First-principles data

orthorhombic CoCuPd8 (space group Cmmm)
functional: GAM
net spin moment: 0.44 μ_B/atom

beta-ErH2 (space group Fm-3m), -2% biaxial strain in the (110) plane
functional: PBEsol
net spin moment: 0.85 μ_B/atom

tetragonal MgFeO2 (space group P4/mmm)
functional: SOGGA
net spin moment: 1.00 μ_B/atom

CoNi2Ag (space group R-3m)
functional: HSE06
remark: doubtful: the cell isn't fully relaxed
net spin moment: 0.99 μ_B/atom

Mg4Mn4Si3Ge (space group I4mm)
functional: PBEsol
remark: not the ground state
net spin moment: 0.56 μ_B/atom

tetragonal CaRhCoP2 (space group I-4m2)
functional: PBEsol+SOC
net spin moment: 0.17 μ_B/atom

tetragonal ZrCo2Al (space group I4/mmm)
functional: LDA
net spin moment: 0.19 μ_B/atom
experimental value: ZrCo2Al (L2_1, Fm-3m): saturation moment per atom 0.15 μB

trigonal CrTiSi3C5 (space group P3m1), -1% biaxial strain in the (0001) plane
functional: PBEsol
net spin moment: 0.20 μ_B/atom

tetragonal Fe2Ni3Au (space group P4/mmm), on the lattice of Fe2Ni3Cu
functional: r²SCAN
net spin moment: 1.27 μ_B/atom

MnAl2Te4 (space group I-42m), +2.25% shear strain between [001] and [110]
functional: mTASK
net spin moment: 0.00 μ_B/atom

tetragonal TiCu2Pd (space group P4/mmm)
functional: WC
net spin moment: 0.29 μ_B/atom

rhombohedral CuAlF6 (space group R-3)
functional: r²SCAN
net spin moment: 0.25 μ_B/atom

tetragonal NiAu2In (space group P4/mmm), on the lattice of PdAu2In
functional: r²SCAN+rVV10
net spin moment: 0.07 μ_B/atom

Ir2MnGa (space group P4/mmm)
functional: optB86b-vdW
net spin moment: 1.04 μ_B/atom

orthorhombic MnPd5 (space group Cmmm)
functional: r²SCAN
net spin moment: 0.94 μ_B/atom

monoclinic Mg2V2I3Br5 (space group Cm)
functional: HLE17
remark: not the ground state
net spin moment: 0.50 μ_B/atom

Ni4N (space group Pm-3m), -1.6% biaxial strain in the (001) plane
functional: PBEsol
net spin moment: 0.26 μ_B/atom

cubic TiCu3 (space group Pm-3m)
functional: BEEF-vdW
net spin moment: 0.37 μ_B/atom

rhombohedral Ti2CrN (space group R-3m)
functional: optB86b-vdW+SOC
net spin moment: 0.34 μ_B/atom

tetragonal TiNbO4 (space group I-4m2)
functional: optB88-vdW+SOC
net spin moment: 0.10 μ_B/atom

trigonal LiTiTe2 (space group P-3m1)
functional: LDA
net spin moment: 0.00 μ_B/atom

FeCo2AlC (space group P4/mmm), +2% biaxial strain in the (100) plane, other dimensions held
functional: WC
net spin moment: 0.23 μ_B/atom

Cs2CuPbF6 (space group Fm-3m), on the lattice of Cs2AgPbF6
functional: PBEsol
net spin moment: 0.10 μ_B/atom

rhombohedral VTi2Se6 (space group R-3)
functional: r²SCAN+D3(BJ)
net spin moment: 0.13 μ_B/atom

orthorhombic Mn2Co3RuSn2 (space group Fmmm)
functional: r²SCAN
net spin moment: 1.20 μ_B/atom

cubic FeNi3S4 (space group P-43m)
functional: optB88-vdW+SOC
net spin moment: 0.07 μ_B/atom

orthorhombic Ti2Al5Ag (space group Amm2)
functional: HSE06
net spin moment: 0.16 μ_B/atom

tetragonal CrPt5 (space group P4/mmm)
functional: HSE06
net spin moment: 0.30 μ_B/atom

monoclinic NaCrTiS4 (space group Cm), at 10 GPa
functional: TPSSh
net spin moment: 0.43 μ_B/atom

BaMo2O4 (space group I41/amd), on the lattice of CaMo2O4
functional: r²SCAN
net spin moment: 0.00 μ_B/atom

tetragonal MnFe2Ni (space group I4/mmm), +2% biaxial strain in the (001) plane
functional: LDA
remark: doubtful
net spin moment: 0.50 μ_B/atom

orthorhombic Hf2RuTiO8 (space group Cmmm), on the lattice of Hf2ZrTiO8
functional: PBEsol
net spin moment: 0.17 μ_B/atom